DFT results

r²SCAN+rVV10 run on triclinic Ge₄SeS₃ in P1̄, Moᵢ defect, alloy with ordered site occupancies finished: d_min(Mo–S), q = +4 = 2.41 Å, d_min(Mo–Ge), q = +2 = 2.45 Å, d_min(Mo–Ge), q = 0 = 2.39 Å, d_min(Mo–Ge), q = -2 = 2.46 Å, d_min(Mo–S), q = -4 = 2.40 Å